Computed values

* Tl2CsI3 [P-3m1]: rSCAN hole mass (harmonic mean over directions) 1.221 m_e
* SnHgSe2 [P63mc]: DFT-r2SCAN hole mass (harmonic mean over directions) 1.031 m_e
* Al2PBi [Pmc21]: DFT-PBEsol (remark: doubtful: the gap is so narrow that the bands may be inverted) hole mass (harmonic mean over directions) 0.250 m_e
* GaKGeSe2S2 [C2]: PBEsol+D3(BJ) hole mass (harmonic mean over directions) 1.416 m_e, energy of mixing from KGaGeS4 and KGaGeSe4 in the I-4 structure -0.234 meV/atom
* ZnHg2Mg2Se5 [R3m]: BLYP+D3 hole mass (harmonic mean over directions) 0.189 m_e
* Al2SSe2 [I41md]: r2SCAN+D4 hole mass (harmonic mean over directions) 0.557 m_e
* NaFr2H3 [I4/mmm]: LDA+SOC (remark: doubtful) hole mass (harmonic mean over directions) 1.948 m_e
* Ca2LiSbO [P4/mmm]: TASK hole mass (harmonic mean over directions) 0.191 m_e